Compound; Space group; System; Theory; Remark; Result
Rh2GeSb; Pmc2_1; -; TPSS; doubtful: it includes the strain energy of another functional's geometry; E_form -0.5 eV/atom
ordered In0.2Ga0.2Al0.6N; R3m; -; DFT-LDA; -; calculated bandgap 1.2 eV
AgZn2I5; P1; -; AM05+U; -; effective mass of electrons 0.33 m₀
zinc-blende MgSe; F-43m; -; DFT-LDA; -; volume per atom 25 Å^3/atom
Si5C; P3m1; -; BLYP; -; electronic DOS in a window of about ±0.2 eV centered on the Fermi energy 0.057 states/eV per atom
GdY5Ag4Al2; I4/mmm; -; SevenNet-0 (machine-learned potential); -; volume per atom 24 Å^3/atom
Cs2LiAlCl6; Fm-3m; +0.75% biaxial strain in the (111) plane; r2SCAN meta-GGA; -; "E_strain 0.507 meV per atom; average in-plane stress (tensile positive) 0.414 GPa"
La4S2TeSeH4; C2/m; -; DSH+SOC; -; calculated min. direct gap 2.974 eV
lithium aluminum disulfide (LiAlS2); P-3m1; -; PET-MAD-S 1.6 (machine-learned potential); -; volume per atom 16 Å^3/atom
cubic perovskite barium metasilicate; -; -; DFT (PBEsol); -; volume per atom 11 Å^3/atom
In3P2As; Imm2; -; GFN1-xTB (tight binding); -; "Voigt–Reuss–Hill shear modulus 21.26 GPa; polycrystalline Young's modulus (Hill) 57.25 GPa; Poisson's ratio ν_H in the Hill approximation 0.347; Vickers hardness (empirical model) 3.210 GPa; longitudinal wave velocity of the polycrystalline aggregate 4.287 km s⁻¹; polycrystalline shear wave velocity 2.076 km s⁻¹"
GeSSe; I2_12_12_1; -; DFT (PBEsol); -; E_form -0.3 eV/atom